crystal; symmetry; case; method; remark; ΔE_f [eV]
6R-tantalum disulfide; -; neutral S vacancy (VS) (site 1 of 4), 24-atom cell, Ta-rich; r2SCAN+rVV10; -; 1.69
Fe₂Co₂PtNi; P4mm, tetragonal; neutral Ni vacancy (VNi), 24-atom cell, from the pure elements; vdW-DF-C09; doubtful: it includes the strain energy of another functional's geometry; 1.58
SrCd₂PSb; P3m1, trigonal; neutral P vacancy (VP), 30-atom cell, from the pure elements; DFT-PBEsol; -; 1.86
YLu₂F₉; P-3m1, trigonal; neutral H interstitial defect (Hᵢ), 36-atom cell, from the pure elements; DFT-PBEsol; -; 3.84